Simulation summary

- TiAl3-type VPt3, uniaxially strained by +0.75% along [110]: HSE06 (remark: without LO-TO splitting) highest-frequency Γ mode without LO–TO splitting 213 cm-1
- Ga3SbN2 in Cmc21: PBEsol volume per atom 15.5 A^3/atom
- BaSr2Zn in P4mm: OFR2 (remark: doubtful) Fermi velocity averaged over the Fermi surface 2.753 10⁵ m/s
- RbBaF3 in R3c: HSE06 theoretical direct gap E_g,dir 7.573 eV
- Ge7STe6 in R-3m: r2SCANh theoretical direct gap E_g,dir 0.413 eV
- Mg3GeC2N6 in C2/m: TPSS (remark: doubtful: it includes the strain energy of another functional's geometry) mixing energy relative to MgCN2 and MgGeN2 in the R-3m structure 195.0 meV per atom
- BeMgCd2Te4 in Cm: r2SCAN-L volume per atom 31.4 A^3/atom
- Y2CN2O2 in P-3m1: r2SCAN crystal density 4.260 g/cm³, ⟨d_NN⟩ 1.797 Å, unit-cell edge length a 3.708 Å, lattice parameter c 8.180 Å, mean distance between the yttrium site and the 7 closest atoms 2.381 Å